Calculated properties

- a regular Si-Si bond with added H near the interface of SiO2 on Si0.75Ge0.25(001) strained to Si, 1.6 Å into the Si0.75Ge0.25 from interface 1: HSE06 hybrid DFT (remark: one site in one model; its depth differs with its charge; this method missed its lab check) +1/-1 CTL relative to the Si0.75Ge0.25 VBM 0.59 eV